Q: What does r²SCAN+rVV10 give for one CH4 molecule on free-standing monolayer h-BN with a ten-atom hole (two fused rings) whose 8 rim atoms each carry one H (defect relaxes to a structure with nonequivalent sides, one referred to as upper, at the TS for threading through) (remark: within the noise)?
A: The guest harmonic frequency ω (14th highest mode, fixed sheet) is 77 cm⁻¹.